Calculated properties

| formula | case | method | remark | energy of the most energetic Al recoil in the target [eV] | energy of the most energetic O recoil in the target [eV] |
|---|---|---|---|---|---|
| bare amorphous Al2O3 | one impact of a neutral 15 eV Ar atom, incident along the normal, aimed at a point 0.1 Å from the highest atom, which is O, on a line that passes 0.10 Å from O at the top and 1.49 Å from Al 0.5 Å below the top, slab at 0 K | r²SCAN molecular dynamics | the total energy wasn't well conserved; one trajectory, not a mean; a learned potential made the glass | 1.63 | 7.44 |